DFT results

α-cristobalite SiO2(101) with 4.9 single silanols per nm², etch step (*O)2(*S)SiF + CH3F(g) → (*O)(*S)SiF2 + *OCH3 (CH3F breaking the Si-O back bond; S in place of one of the site's O neighbours), 1.63 nm² cell by r2SCAN+rVV10 → d(Si–F) of the new bond in the product 1.58 Å, d(O–C) of the new bond in the product 1.43 Å
Si(100)-(2×1), with one F on each dimer atom, etch step (*Ge)2(*SiF)SiF + F2(g) → (*Ge)2SiF2 + *SiF2 (F2 breaking the Si-Si dimer bond; Ge in place of two of the site's Si neighbours), 1.18 nm² cell by r2SCAN+rVV10 → length of the new Si-F bond in the product (shorter of two) 1.58 Å, length of the new Si-F bond in the product (longer of two) 1.58 Å